Computed values

InGaAl2Sb4 (Amm2) was studied in TPSS, where its theoretical bandgap energy equals 0.2 eV.